Calculated properties

TiSi2 (space group Fddd, #70), unsupported (111) film with a thickness of 0.87 nm, made, cell axes a, b, c in order of increasing length, atomic layers: 14, termination: Si on both faces, unrelaxed outermost Si–Si interlayer spacing: 0.28 Å, temperature: 300 K, transport direction: [10-1] | r2SCAN (remark: not checked against measurements; partly reconstructed from the ideal cut) | ballistic conductance per width 4.55 G₀/nm | ballistic conductance per cross-sectional area 0.406 ×10¹⁵ S/m² | ratio to the bulk's ballistic conductance per area 0.698 | ratio to the bulk's conductivity (at the same constant relaxation time) 0.377
loss of one H atom from adsorbed HCO to the Ir(211) surface, leaving CO* and H* | RPBE//rev-vdW-DF2 (remark: the saddle is mainly another motion than the bond's breaking) | activation barrier from the adsorbed reactant 0.43 eV
bare Mo(110) versus amorphous SiO2 with 4.1 OH per nm², initial uptake of HfCl4 after the inhibitor butanal (100 Pa; a full layer wherever it stays), precursor at 10 Pa | transition-state theory on optB88-vdW//r2SCAN+rVV10 (no better than guessing on published processes) (remark: r2SCAN+rVV10 missed its lab check on sticking probabilities; first steps on ideal surfaces, not a film's selectivity; one patch of a glass that a learned potential made; the limits are for a further step that takes 1 s or no time; the slab has a lower form; this approach missed its lab check on selectivity; uptake on Mo(110) may be too high) | lower limit of log10 of the uptake rate on Mo(110) over that on SiO2 (150 °C) -19.4 | lower limit of log10 of the uptake rate on Mo(110) over that on SiO2 (250 °C) -18.9 | lower limit of log10 of the uptake rate on Mo(110) over that on SiO2 (350 °C) -18.6 | upper limit of log10 of the uptake rate on Mo(110) over that on SiO2 (150 °C) -10.0 | upper limit of log10 of the uptake rate on Mo(110) over that on SiO2 (250 °C) -8.8 | upper limit of log10 of the uptake rate on Mo(110) over that on SiO2 (350 °C) -7.9
non-crystalline In2O3, In atom (bonded to 6 O at 2.10 to 2.30 Å), undefected host, quenched structure no. 3 | LAK on r2SCAN geometries (remark: such values missed their lab check, which had only other elements; a learned potential made the glass) | quadrupole coupling C_Q of ¹¹⁵In -210 MHz
clean Ru(0001), reaction MoCl4* → MoCl3* + Cl* (further dissociation; following MoCl5 → MoCl4* + Cl*; the grafted Mo is bonded to one Ru of the surface), surface cell area 1.01 nm² | RPBE//r2SCAN+rVV10 (remark: not checked against measurements) | activation barrier 0.20 eV
amorphous 2:1:1 indium-gallium-zinc oxide, O atom (bonded to 3 In and 1 Ga; 3.39 Å from the defect) at interstitial H (charge +1; as a hydroxyl; nearest metals In at 2.6 Å, Ga at 2.6 Å, In at 2.6 Å, Ga at 2.6 Å and In at 2.9 Å) | r2SCAN (remark: such values missed their lab check; a learned potential made the glass; includes a lasting rearrangement of the glass) | quadrupole coupling C_Q of ¹⁷O 2.30 MHz | field-gradient asymmetry η 0.46
HNMe2 adsorbed on Si0.5Ge0.5(100)-(2×1), with one H on each dimer atom, coverage 0.82 per nm², intact | r2SCAN+rVV10 (remark: one random arrangement of the alloy) | deformation energy of the surface 0.01 eV | deformation energy of the adsorbate 0.00 eV | interaction energy of the deformed adsorbate and surface -0.34 eV | nonlocal dispersion term of the adsorption energy -0.17 eV
bare rutile TiO2(110), ordered monolayer of the phosphonic acid C8H19O3P (R-PO(OH)2 → RPO3H* + H*, R = octyl, H* on a surface anion), areal density 2.61 nm⁻², 1-molecule supercell | rev-vdW-DF2 (remark: not checked against measurements; sensitive to the slab's thickness) | reaction energy per molecule (from the uncoated surface and the gas, negative if favourable) -3.14 eV | reaction energy per area (from the uncoated surface and the gas, negative if favourable) -8.2 eV/nm²
zinc-blende BP (space group F-43m), Co on B's site, charge +1, 1 unpaired electron, no free-carrier scattering, 1e20 defects/cm³ | PBEsol (partly with r2SCAN force constants) + T-matrix and Boltzmann transport (remark: the same calculation in r2SCAN missed its lab check on dopants that give free carriers; leaves out scattering by the defect's spin or reorientation; rough, as its spin state depends on the k-points) | lattice thermal conductivity at 200 K 137 W/(m K) | lattice thermal conductivity at 400 K 81.2 W/(m K) | lattice thermal conductivity at 600 K 62.4 W/(m K)
gaseous RuBr4 | r2SCAN-D4//PBE0-D3(BJ) | energy of the quintet relative to the singlet -0.4 kJ/mol | energy of the triplet relative to the singlet 19.1 kJ/mol
amorphous 2:1:2 indium-gallium-zinc oxide, Zn atom (bonded to 4 O; 3.98 Å from the defect) at an O vacancy holding one H (charge +1; as H on metal; the missing O was bonded to 1 In, 1 Ga and 2 Zn; nearest metals Zn at 2.0 Å, Zn at 2.0 Å, Ga at 2.2 Å, In at 2.9 Å and Zn at 3.1 Å) | HSE06 on r2SCAN geometries (remark: such values missed their lab check; a learned potential made the glass; includes a lasting rearrangement of the glass) | quadrupole coupling C_Q of ⁶⁷Zn -17.4 MHz
elementary step CH2CC* → CHCC* + H* at the Al/Sc-terminated (111) surface of Al3Sc | harmonic transition-state theory on RPBE//rev-vdW-DF2 | log10 of the forward rate constant in s⁻¹ (200 °C) 7.3 | log10 of the forward rate constant in s⁻¹ (300 °C) 8.2 | log10 of the forward rate constant in s⁻¹ (400 °C) 8.8 | log10 of the backward rate constant in s⁻¹ (300 °C, per site at unit coverages) 5.8
amorphous In-Zn mixed oxide with a molar In-to-Zn ratio of 1:5, Zn atom (bonded to 4 O; 3.62 Å from the defect) at an O vacancy (charge 0; the missing O was bonded to 4 Zn; nearest metals Zn at 1.4 Å, Zn at 1.7 Å, Zn at 2.1 Å, Zn at 2.5 Å and Zn at 3.6 Å) | r2SCAN (remark: such values missed their lab check; a learned potential made the glass) | quadrupole coupling C_Q of ⁶⁷Zn 18.5 MHz | field-gradient asymmetry η 0.75
C (space group Fd-3m), interstitial N, charge +1, no free-carrier scattering | PBEsol (partly with r2SCAN force constants) + T-matrix and Boltzmann transport (remark: the same calculation in r2SCAN missed its lab check on dopants that give free carriers; from a small supercell, whose images affect the defect strongly; the force constants are rough) | lattice thermal conductivity at 300 K (1e17 defects/cm³) 2300 W/(m K) | lattice thermal conductivity at 300 K (1e18 defects/cm³) 2190 W/(m K) | lattice thermal conductivity at 300 K (1e19 defects/cm³) 1570 W/(m K) | lattice thermal conductivity at 300 K (1e20 defects/cm³) 662 W/(m K)
interstitial K in amorphous Y2O3, charge state +1, EF at midgap, averaged over the lowest-energy site of each cell | PBEsol on r2SCAN geometries (remark: not checked against measurements; a learned potential made the glass; the glass settled further in some cells) | solution energy (against bulk K) -0.86 eV | solution energy (against a free K atom) -1.79 eV
SiMe3(OMe) adsorbed on bare NiAl(110), coverage 1.08 per nm², intact | r2SCAN+rVV10 | deformation energy of the surface 0.20 eV | deformation energy of the adsorbate 0.19 eV | interaction energy of the deformed adsorbate and surface -1.12 eV | nonlocal dispersion term of the adsorption energy -0.43 eV